## Au2NbGa in P4/mmm
r2SCAN results
ρλ along the worst axis: 15.7 ×10⁻¹⁶ Ω m²

## TaVMo3 in Cmcm
r2SCAN results
intraband plasma frequency: 6.68 eV
r.m.s. Fermi speed: 7.10 ×10⁵ m/s
ρλ: 8.41 ×10⁻¹⁶ Ω m²
minimum unscreened plasma frequency: 6.00 eV
maximum plasma energy ħω_p: 7.27 eV
product of bulk resistivity and mean free path (ρ0λ) along the optimal axis: 7.26 ×10⁻¹⁶ Ω m²

## Sr2NiIrO6 in P1
r2SCAN+U results
effective mass of holes at 25° to the c-axis: 3.0 m0
m* of holes at 6° from the normal to (100): 4.4 m0
hole mass 30° off the (010) normal: 4.7 m0

## VCr2B2 in P4/mbm
r2SCAN results
R at λ = 450 nm: 54 %
R at λ = 550 nm: 55 %
R at λ = 633 nm: 57 %
R at λ = 650 nm: 57 %

## CsLiThTe3 in Cmcm
r2SCAN+rVV10 shifted to the HSE06 gap results
long-wavelength index of refraction: 2.50
electronic part of the relative permittivity (εel): 6.27
refractive index at 589 nm: 2.82
birefringence Δn at long wavelengths: 0.209
refractive-index anisotropy at 589 nm: 0.381
direct optical absorption onset E_onset at 1 μm⁻¹: 2.49 eV

## TlBr2F in C2/m
r2SCAN+rVV10 results
EFG tensor eigenvalue Vzz for Tl: 5.38 ×10²¹ V/m²
EFG asymmetry parameter η at the Tl site: 0.07
EFG tensor eigenvalue Vzz for Br: -34.2 ×10²¹ V/m²
EFG asymmetry parameter η at the Br site: 0.34
magnitude of e²qQ/h at the Br site: 255 MHz
highest NQR transition frequency for Br: 130 MHz

## InAsSe3 in Cmc21
r2SCAN+rVV10 shifted to the HSE06 gap results
long-wavelength index of refraction: 3.56
electronic part of the relative permittivity (εel): 12.7
refractive index at 589 nm: 4.95
birefringence Δn at long wavelengths: 0.317
refractive-index anisotropy at 589 nm: 1.303
direct optical absorption onset E_onset at 1 μm⁻¹: 1.80 eV

## Cs5PaSe5 in C2
r2SCAN+rVV10 results
EFG tensor eigenvalue Vzz for Pa: 49.6 ×10²¹ V/m²
EFG asymmetry parameter η at the Pa site: 0.10

## LiFeGeO4 in Imma
r2SCAN+U results
net magnetic moment μ: 0.00 Bohr magnetons per atom

## Ag7PbF12 in Cm
r2SCAN results
total spin magnetic moment with spin-orbit coupling: 2.95 μB per formula unit

## PaFeCoH6 in P-6m2
HSE06 results
calculated energy gap: 0.00 eV

## Ti3Mn2Ir in P4/mmm
r2SCAN results
abs(m_spin) on Mn (SOC): 1.11 μB
total spin magnetic moment with spin-orbit coupling: 0.70 μB per formula unit